Q: What does PET-OMAD-S (machine-learned potential) give for Mg₂CdN₂ in I4/mmm?
A: The Hill-averaged shear modulus GH is 66.46 GPa, the Young's modulus (Voigt–Reuss–Hill average) is 166.3 GPa, the elastic stiffness constant C11 is 234.1 GPa, the elastic stiffness constant C12 is 20.96 GPa, the elastic stiffness constant C13 is 44.67 GPa and the elastic stiffness constant C33 is 334.8 GPa.

Task: estimate the PET-OMat-S+D3(BJ) (machine-learned potential) result for Zr₂TiS₃Se₃ in Cm.
Answer: Hill-averaged shear modulus GH 27.04 GPa, Young's modulus (Voigt–Reuss–Hill average) 65.71 GPa and Poisson's ratio (Hill) 0.215

Task: estimate the PET-MAD-S 1.6 (machine-learned potential) result for Hf₂Zr₄Si₃ in Amm2.
Answer: Hill-averaged shear modulus GH 65.14 GPa, Young's modulus (Voigt–Reuss–Hill average) 165.1 GPa, highest phonon frequency at q = 0 for the cell used in the calculation 406.9 1/cm, ΔE_mix vs. P6̄2m Hf₂Si and P6̄2m Zr₂Si -30.83 meV atom⁻¹, Poisson's ratio (Hill) 0.267 and longitudinal acoustic velocity (polycrystalline average) 5.188 km/s

Task: estimate the MACE-MPA-0 (machine-learned potential) result for Y₆RhZn₅ in Cmmm.
Answer: Hill-averaged shear modulus GH 32.26 GPa, Young's modulus (Voigt–Reuss–Hill average) 82.64 GPa, Poisson's ratio (Hill) 0.281, longitudinal acoustic velocity (polycrystalline average) 4.211 km/s, isotropic aggregate VS 2.325 km/s and Debye temperature (elastic) 273.9 K

Task: estimate the SevenNet-0 (machine-learned potential) result for ScNi₆Si₆ in P6/mmm.
Answer: Hill-averaged shear modulus GH 59.09 GPa, Young's modulus (Voigt–Reuss–Hill average) 158.3 GPa, elastic stiffness constant C11 206.6 GPa, elastic stiffness constant C12 113.4 GPa, elastic stiffness constant C13 123.6 GPa and elastic stiffness constant C33 418.6 GPa

Q: What does PET-MAD-S 1.6 (machine-learned potential) give for Mg₃CdHf₄Pt₆ in Pm?
A: The Hill-averaged shear modulus GH is 43.25 GPa, the Young's modulus (Voigt–Reuss–Hill average) is 116.7 GPa, the highest phonon frequency at q = 0 for the cell used in the calculation is 317.9 1/cm, the ΔE_mix vs. R3m Mg₂Hf₂Pt₃ and R3m Cd₂Hf₂Pt₃ is -0.082 meV atom⁻¹, the Poisson's ratio (Hill) is 0.349 and the longitudinal acoustic velocity (polycrystalline average) is 3.767 km/s.

Q: What does PET-MAD-S 1.6 (machine-learned potential) give for BaTiS4 in C2/c?
A: The Hill-averaged shear modulus GH is 13.44 GPa, the Young's modulus (Voigt–Reuss–Hill average) is 35.63 GPa, the Poisson's ratio (Hill) is 0.325, the longitudinal acoustic velocity (polycrystalline average) is 4.089 km/s, the isotropic aggregate VS is 2.082 km/s and the Debye temperature (elastic) is 228.8 K.

Q: What does SevenNet-0 (machine-learned potential) give for LiCuAg₃Zn₄ in Imm2?
A: The Hill-averaged shear modulus GH is 11.41 GPa, the Young's modulus (Voigt–Reuss–Hill average) is 32.64 GPa, the highest phonon frequency at q = 0 for the cell used in the calculation is 315.7 1/cm, the ΔE_mix vs. I4/mmm LiAg₄Zn₄ and I4/mmm LiCu₄Zn₄ is 12.64 meV atom⁻¹, the Poisson's ratio (Hill) is 0.431 and the longitudinal acoustic velocity (polycrystalline average) is 3.449 km/s.

Q: What does PET-MAD-S 1.6 (machine-learned potential) give for HfPtPd₂ in P4/mmm?
A: The Hill-averaged shear modulus GH is 77.49 GPa, the Young's modulus (Voigt–Reuss–Hill average) is 202.2 GPa, the elastic stiffness constant C11 is 260.8 GPa, the elastic stiffness constant C12 is 141.4 GPa, the elastic stiffness constant C13 is 125.5 GPa and the elastic stiffness constant C33 is 250.2 GPa.

Q: What does PET-OMAD-S (machine-learned potential) give for InAl₂P₂Sb in I4̄m2?
A: The Hill-averaged shear modulus GH is 31.45 GPa, the Young's modulus (Voigt–Reuss–Hill average) is 81.24 GPa, the elastic stiffness constant C11 is 113.6 GPa, the elastic stiffness constant C12 is 30.16 GPa, the elastic stiffness constant C13 is 51.23 GPa and the elastic stiffness constant C33 is 92.48 GPa.

Q: What does PET-OMat-S (machine-learned potential) give for La₂CrFeB₈ in Amm2?
A: The Hill-averaged shear modulus GH is 136.3 GPa, the Young's modulus (Voigt–Reuss–Hill average) is 324.9 GPa, the highest phonon frequency at q = 0 for the cell used in the calculation is 902.0 1/cm, the Poisson's ratio (Hill) is 0.192, the longitudinal acoustic velocity (polycrystalline average) is 7.651 km/s and the isotropic aggregate VS is 4.724 km/s.

Q: What does GGA-PBEsol give for Mg2Pd in I4/mcm?
A: The Hill-averaged shear modulus GH is 29.38 GPa, the Young's modulus (Voigt–Reuss–Hill average) is 76.64 GPa, the elastic stiffness constant C11 is 93.99 GPa, the elastic stiffness constant C12 is 66.75 GPa, the elastic stiffness constant C13 is 31.58 GPa and the elastic stiffness constant C33 is 140.2 GPa.

Task: estimate the PET-OMat-S (machine-learned potential) result for Ca₃LaRh₄Sn₈ in Cm.
Answer: Hill-averaged shear modulus GH 26.83 GPa, Young's modulus (Voigt–Reuss–Hill average) 70.80 GPa, highest phonon frequency at q = 0 for the cell used in the calculation 180.2 1/cm, ΔE_mix vs. Cmcm CaRhSn₂ and Cmcm LaRhSn₂ -0.733 meV atom⁻¹, Poisson's ratio (Hill) 0.320 and longitudinal acoustic velocity (polycrystalline average) 3.733 km/s

Task: estimate the MACE-MPA-0 (machine-learned potential) result for Fe2IrRh6 in C2/m.
Answer: Hill-averaged shear modulus GH 114.9 GPa, Young's modulus (Voigt–Reuss–Hill average) 297.6 GPa, Poisson's ratio (Hill) 0.295, longitudinal acoustic velocity (polycrystalline average) 5.667 km/s, isotropic aggregate VS 3.055 km/s and Debye temperature (elastic) 423.2 K

Task: estimate the EAM (force field) result for TaTi₅Fe₂ in P4̄m2.
Answer: Hill-averaged shear modulus GH 43.58 GPa, Young's modulus (Voigt–Reuss–Hill average) 118.0 GPa, highest phonon frequency at q = 0 for the cell used in the calculation 455.4 1/cm, Poisson's ratio (Hill) 0.354, longitudinal acoustic velocity (polycrystalline average) 5.342 km/s and isotropic aggregate VS 2.537 km/s

Q: What does Stillinger-Weber (force field) give for Cd4Hg2SeSTe4 in C222?
A: The Hill-averaged shear modulus GH is 21.11 GPa, the Young's modulus (Voigt–Reuss–Hill average) is 55.02 GPa, the highest phonon frequency at q = 0 for the cell used in the calculation is 337.8 1/cm, the ΔE_mix vs. I4̄m2 Cd₂HgSTe₂ and I4̄m2 Cd₂HgSeTe₂ is -0.506 meV atom⁻¹, the Poisson's ratio (Hill) is 0.303 and the longitudinal acoustic velocity (polycrystalline average) is 3.381 km/s.

Q: What does EAM (force field) give for MgPt₅Pd₂ in I4/mmm?
A: The Hill-averaged shear modulus GH is 54.26 GPa, the Young's modulus (Voigt–Reuss–Hill average) is 151.2 GPa, the elastic stiffness constant C11 is 290.4 GPa, the elastic stiffness constant C12 is 220.1 GPa, the elastic stiffness constant C13 is 209.7 GPa and the elastic stiffness constant C33 is 265.3 GPa.

Q: What does PET-OMat-S (machine-learned potential) give for Sc₂Mn₃Al in R3̄m?
A: The Hill-averaged shear modulus GH is 55.00 GPa, the Young's modulus (Voigt–Reuss–Hill average) is 141.9 GPa, the elastic stiffness constant C11 is 205.8 GPa, the elastic stiffness constant C12 is 125.3 GPa, the elastic stiffness constant C13 is 40.07 GPa and the elastic stiffness constant C33 is 204.4 GPa.

Q: What does PET-OMAD-S (machine-learned potential) give for Ag₄Cd₂Si₂SeSTe₆ in P1?
A: The Hill-averaged shear modulus GH is 14.34 GPa, the Young's modulus (Voigt–Reuss–Hill average) is 39.02 GPa, the highest phonon frequency at q = 0 for the cell used in the calculation is 473.6 1/cm, the ΔE_mix vs. P1 Ag₂CdSiSTe₃ and P1 Ag₂CdSiSeTe₃ is -2.764 meV atom⁻¹, the Poisson's ratio (Hill) is 0.360 and the longitudinal acoustic velocity (polycrystalline average) is 3.378 km/s.

Task: estimate the PET-OMAD-S+D3(BJ) (machine-learned potential) result for Hf₃TiS₄Se₄ in Cm.
Answer: Hill-averaged shear modulus GH 32.63 GPa, Young's modulus (Voigt–Reuss–Hill average) 79.07 GPa and Poisson's ratio (Hill) 0.211

Q: What does PET-OMat-S (machine-learned potential) give for Ga2Al2TeSe5 in P1?
A: The Hill-averaged shear modulus GH is 19.38 GPa, the Young's modulus (Voigt–Reuss–Hill average) is 47.01 GPa, the highest phonon frequency at q = 0 for the cell used in the calculation is 380.9 1/cm, the ΔE_mix vs. Cc GaAlTe₃ and Cc GaAlSe₃ is 11.12 meV atom⁻¹, the Poisson's ratio (Hill) is 0.213 and the longitudinal acoustic velocity (polycrystalline average) is 3.480 km/s.

Task: estimate the PET-MAD-S 1.6 (machine-learned potential) result for LaAuS₂ in Pmma.
Answer: Hill-averaged shear modulus GH 26.95 GPa, Young's modulus (Voigt–Reuss–Hill average) 68.86 GPa, Poisson's ratio (Hill) 0.278, longitudinal acoustic velocity (polycrystalline average) 3.652 km/s, isotropic aggregate VS 2.026 km/s and Debye temperature (elastic) 228.9 K

Q: What does PET-OMAD-S (machine-learned potential) give for Pt4As7N in R3?
A: The Hill-averaged shear modulus GH is 70.45 GPa, the Young's modulus (Voigt–Reuss–Hill average) is 181.5 GPa, the highest phonon frequency at q = 0 for the cell used in the calculation is 495.4 1/cm, the ΔE_mix vs. Pa3̄ PtN₂ and Pa3̄ PtAs₂ is 152.2 meV atom⁻¹, the Poisson's ratio (Hill) is 0.288 and the longitudinal acoustic velocity (polycrystalline average) is 4.685 km/s.

Task: estimate the EAM (force field) result for Au₅Al in P6̄2m.
Answer: Hill-averaged shear modulus GH 26.59 GPa, Young's modulus (Voigt–Reuss–Hill average) 75.12 GPa, elastic stiffness constant C11 186.5 GPa, elastic stiffness constant C12 132.9 GPa, elastic stiffness constant C13 111.1 GPa and elastic stiffness constant C33 204.5 GPa